First-principles data

We ran PBEsol on r²SCAN geometries on a magnesium atom occupying a silicon lattice site in TaSi2 [P6222, #180] (chemical potentials bounded by the elemental phases or spontaneous vacancy formation, competing compounds not considered) (remark: not checked against measurements) and found that its Mg impurity formation energy in the Ta-rich limit, referenced to bulk Mg is 0.63 eV and its Mg impurity formation energy in the Si-rich limit, referenced to bulk Mg is 1.50 eV. We ran HSE06-D3(BJ)//r²SCAN+rVV10 on isopropoxodimethylaluminium adsorbed on a full inhibitor layer of (dimethylamino)trimethylsilane (bound by SiMe3(NMe2) + H* → SiC3H9* + C2H7N; 2.8 per nm²), less one molecule per cell, on amorphous SiO2 with 4.1×10¹⁴ OH/cm² (surface cell area 1.45 nm²) (remark: not checked against measurements; one patch of a glass that a learned potential made; the slab has a lower form) and found that its ΔE_ads for the molecularly adsorbed state (negative = stable) is -1.11 eV. We ran harmonic transition-state theory on RPBE//rev-vdW-DF2 on CH3CNCH* dissociation to CH2CNCH* + H* at the (111) surface of iridium and found that its 200 °C forward rate constant, log10(k/s⁻¹) is 6.0, its 300 °C forward rate constant, log10(k/s⁻¹) is 7.2, its 400 °C forward rate constant, log10(k/s⁻¹) is 8.0 and its log10 of the reverse rate constant in s⁻¹ at 300 °C, per site at unit coverages is 7.5. We ran r²SCAN+rVV10 on (001)-oriented polar orthorhombic Hf0.5Zr0.5O2 (space group Pca2_1) between short-circuited (110)-oriented platinum electrodes (8 cation planes thick, ordered alloy, fcc Pt strained to fit the film, abrupt single-domain model, polarization counted from cubic fluorite, polarized from bottom to top, with one O vacancy in the outermost layer at the bottom interface, one per 79 Å², neutral cell) (remark: not checked against measurements; the electrode is strained by up to 5.7%; an electrode reconstructed) and found that its minimum vacancy–zirconium separation after structural relaxation is 2.25 Å, its minimum vacancy–platinum separation after structural relaxation is 1.92 Å, its minimum vacancy–oxygen separation after structural relaxation is 2.40 Å and its minimum vacancy–hafnium separation after structural relaxation is 2.27 Å. We ran transition-state theory on HSE06-D3(BJ)//r²SCAN+rVV10 on the reaction SiH4 → SiH3* + H* on pristine Si(100) with tilted dimers in a p(2×2) arrangement (1.18 nm² supercell, gas pressure 10 Pa) (remark: r2SCAN+rVV10 missed its lab check on sticking probabilities; a lower path may exist) and found that its log10 of the net rate per site in s⁻¹ at 150 °C, ignoring competing reactions is 4.0, its log10 of the net rate per site in s⁻¹ at 250 °C, ignoring competing reactions is 3.6, its log10 of the net rate per site in s⁻¹ at 350 °C, ignoring competing reactions is 3.3 and its log10 of the net rate per site in s⁻¹ at 450 °C, ignoring competing reactions is 3.1. When Al self-interstitial diffusion along the Σ3 (111)[1-10] symmetric tilt GB in CsCl-type RhAl is calculated with GGA-PBEsol (remark: not checked against measurements), the defect formation energy at the boundary minus that of the same defect in bulk RhAl is -6.70 eV. We ran r²SCAN on interstitial carbon in Ge (defect charge 0, Cs point symmetry, lattice constants taken from experiment) (remark: the ground state's spin is unsure) and found that its d_min(C–Ge) at the defect (64-atom host supercell, 1 k-point) is 1.838 Å and its net spin magnetic moment is 0 μ_B. When Mo_6 on clean Ti-terminated TiN(111) (lowest-energy non-flat-lying structure) is calculated with GGA-PBEsol (remark: the slab's magnetism may be an artefact), the r_min(Mo-Mo) within the cluster is 2.28 Å, the min. distance to a surface titanium atom is 2.46 Å, the Bader net charge on the supported cluster (positive = electron-deficient) is -2.53 e, the net Hirshfeld spin moment of the cluster is 0.0 μ_B and the metal–support adhesion energy of the whole cluster, with the free cluster held in its adsorbed shape (positive if bound) is 18.42 eV. When the aqueous cleavage of the Si-N bond of Si(OH)2-NH in the ring Si(OH)2NH(SiH2NH) (a cluster model of silicon nitride) by F⁻ (3 extra explicit H2O, [etchant] = 1 M, associative pathway) is calculated with r²SCAN-D4/SMD//B3LYP-D4 (remark: this method missed its lab check; the change with temperature is unreliable; ωB97M-V's Si-N barriers are far below those from measured etch rates), the log10 of the per-bond transition state theory rate in s⁻¹ at 80 °C in 1 M etchant is 6.8. When V_O near the interface of m-ZrO2 (001) over amorphous SiO2 (0.7 Å into the monoclinic ZrO2 from interface 1, total charge +1, reaction: H in the O vacancy → the vacancy + H on a nearby anion) is calculated with HISS + transition-state theory with a kT/h prefactor (remark: one path at one site in one model; not checked against measurements), the order of magnitude, log10(k/s⁻¹), of the forward rate with zero-point vibrational energy correction at 125 °C is -23.8 and the order of magnitude, log10(k/s⁻¹), of the forward rate with zero-point vibrational energy correction at 400 °C is -8.6. When rutile TiO2 ((110) film clamped to the lattice of RhO2, space group Cmm2, the ideal rutile cell's axes a ≤ b, single domain at 0 K and fixed strain) is calculated with GGA-PBEsol (remark: the same calculation in r2SCAN+rVV10 missed its lab check; the cell is polar, so this may be a frozen ferroelectric's response; undoped rutile TiO2 comes out much too soft), the minimum principal static relative permittivity is 83.8, the principal static dielectric constant ε2 (ε1 ≤ ε2 ≤ ε3) is 85.1 and the maximum principal static relative permittivity is 172. When the reaction O-H* + MoO2Cl2 → O-MoO2Cl* + HCl at a full inhibitor layer of HCOOH (bound by HCOOH + OH* → CHO2* + H2O; 4.5 per nm²), less one molecule per cell, on amorphous Al2O3 with 7.2×10¹⁴ OH/cm² (surface cell area 1.11 nm²) is calculated with r²SCAN+rVV10 (remark: an unconfirmed saddle; one patch of a glass that a learned potential made; the slab has a lower form), the r‡(H–Cl) for the reacting atoms is 1.68 Å, the r‡(Mo–O) for the reacting atoms is 2.15 Å, the r‡(O–H) for the reacting atoms is 1.10 Å and the r‡(Mo–Cl) for the reacting atoms is 3.54 Å.